Simulation summary

At the r²SCAN-D4//ωB97X-D3(BJ) level, the gas-phase protolysis SiF2(NH2)2 + NH3 → SiF(NH2)3 + HF shows a ΔH_rxn at 298 K of 94.6 kJ mol⁻¹. At the r²SCAN-D4//ωB97X-D3(BJ) level, the gas-phase conversion of AlH(CH₃)₂ to AlH(CH₃CH₂O)(CH₃) via protonolysis by CH₃CH₂OH with release of CH₄ shows a ΔH_rxn at 298 K of -149.8 kJ mol⁻¹. According to r²SCAN-D4//ωB97X-D3(BJ), the gas-phase silylation CoCl2 + SiH2Cl2 → Co(SiHCl2)Cl + HCl (remark: not checked against measurements; a ground state's spin is unsure; an atom bridges the metal and another atom in the product) has a ΔH_rxn at 298 K of 131.7 kJ mol⁻¹. According to r²SCAN-D4//ωB97X-D3(BJ), the gas-phase formation of ReCl₄I and SiH₂ClI from ReCl₅ and SiH₂I₂ via ligand exchange (remark: not checked against measurements; strong spin-orbit coupling is left out) has a ΔH_rxn at 298 K of -26.5 kJ mol⁻¹. According to PBE0-D3(BJ)//ωB97X-D3(BJ) (ωB97X-V for some structures), the gas-phase silylation Ru(Me-amd)2(CO)2 + SiH2Cl2 → Ru(Me-amd)(SiHCl2)(CO)2 + HMe-amd (HMe-amd: N,N'-dimethylacetamidine, Me-amd: N,N'-dimethylacetamidinate) (remark: not checked against measurements) has a ΔH_rxn at 298 K of -34.1 kJ mol⁻¹. At the PBE0-D3(BJ)//ωB97X-D3(BJ) level, the gas-phase conversion of Ta(CH₃O)₅ to Ta(CH₃O)₄Cl via protonolysis by HCl with release of CH₃OH (remark: the same calculation in ωB97M-V missed its lab check on transition metals' reaction enthalpies) shows a ΔH_rxn at 298 K of -35.9 kJ mol⁻¹. At the r²SCAN-D4//ωB97X-D3(BJ) level, the gas-phase conversion of RhCl(PF₃)₂ to Rh(OOH)(PF₃)₂ via protonolysis by H₂O₂ with release of HCl (remark: the same calculation in ωB97M-V missed its lab check on transition metals' reaction enthalpies) shows a ΔH_rxn at 298 K of 9.3 kJ mol⁻¹. According to ωB97M-V//ωB97X-D3(BJ), the gas-phase conversion of Ta(CH₃O)(CH₃)₂Cl₂ to Ta(CH₃O)₂(CH₃)Cl₂ via protonolysis by CH₃OH with release of CH₄ (remark: this method missed its lab check on transition metals' reaction enthalpies) has a ΔH_rxn at 298 K of -167.5 kJ mol⁻¹, a reaction Gibbs energy ΔrG at 100 °C and 1 bar of -154.3 kJ mol⁻¹, a reaction Gibbs energy ΔrG at 200 °C and 1 bar of -150.4 kJ mol⁻¹, a reaction Gibbs energy ΔrG at 300 °C and 1 bar of -146.4 kJ mol⁻¹ and a reaction Gibbs energy ΔrG at 400 °C and 1 bar of -142.2 kJ mol⁻¹. At the ωB97M-V//ωB97X-D3(BJ) level, the gas-phase oxidative addition Rh(C2H4)2(acac) + GeH4 → RhH(C2H4)2(GeH3)(acac) (acac: acetylacetonate) (remark: this method missed its lab check on transition metals' reaction enthalpies; a species has a lower, rearranged form) shows a ΔH_rxn at 298 K of -1.5 kJ mol⁻¹, a reaction Gibbs energy ΔrG at 100 °C and 1 bar of 48.3 kJ mol⁻¹, a reaction Gibbs energy ΔrG at 200 °C and 1 bar of 61.9 kJ mol⁻¹, a reaction Gibbs energy ΔrG at 300 °C and 1 bar of 75.2 kJ mol⁻¹ and a reaction Gibbs energy ΔrG at 400 °C and 1 bar of 88.4 kJ mol⁻¹. At the CCSD(T)//ωB97X-D3(BJ) level, Ta(CH₃)₃Cl₂ + NH₂ → Ta(CH₂)(CH₃)₂Cl₂ + NH₃ (abstraction, gas phase) (remark: the same calculation in ωB97M-V missed its lab check on transition metals' reaction enthalpies) shows a ΔH_rxn at 298 K of -39.0 kJ mol⁻¹. According to ωB97M-V//ωB97X-D3(BJ), the gas-phase ligand exchange Ir(Me-amd)(CO)2 + SiH2Cl2 → IrCl(CO)2 + SiH2ClN(C(CH3)(NCH3))(CH3) (Me-amd: N,N'-dimethylacetamidinate) (remark: not checked against measurements) has a ΔH_rxn at 298 K of 81.9 kJ mol⁻¹, a reaction Gibbs energy ΔrG at 100 °C and 1 bar of 76.8 kJ mol⁻¹, a reaction Gibbs energy ΔrG at 200 °C and 1 bar of 74.9 kJ mol⁻¹, a reaction Gibbs energy ΔrG at 300 °C and 1 bar of 73.0 kJ mol⁻¹ and a reaction Gibbs energy ΔrG at 400 °C and 1 bar of 71.0 kJ mol⁻¹. According to PW6B95-D3(BJ)//ωB97X-D3(BJ), the gas-phase reaction Ti(N(CH3)2)4 + SiH3NHSiH3 → Ti(N(SiH3)2)(N(CH3)2)3 + HN(CH3)2 (second reactant: a molecular model of an imide bridge; surface modeled: silicon nitride) (remark: not checked against measurements) has a ΔH_rxn at 298 K of -32.0 kJ mol⁻¹.